Calculated properties

According to r²SCAN+rVV10, orthorhombic Ba2SiO4 (Pnma) (along: 0 0 1) has an ideal tensile strength of 6.4 GPa and a strain at ultimate tensile strength (UTS) of 16 %. According to r²SCAN+rVV10, Ca4CoO6 (R-3c) (along: 1 1 0) has an ideal tensile strength of 16.3 GPa and a strain at ultimate tensile strength (UTS) of 20 %.